Computed values

| formula | symmetry | case | method | result |
|---|---|---|---|---|
| Sc4C2F3 | P-3m1, trigonal | - | rVV10 | near-Fermi-level density of states (DOS, window half-width ≈ 0.2 eV) 0.361 states/eV per atom; VRH shear modulus G 43.04 GPa; E_Hill 107.3 GPa; elastic stiffness c11 228.3 GPa; elastic stiffness c12 59.90 GPa; elastic stiffness c13 24.77 GPa |
| La4Mg3Ge | P4/mmm, tetragonal | cadmium substituting for magnesium (14-fold site), 1 of 12 replaced | r²SCAN+SOC | substitution energy E_sub -0.53 eV |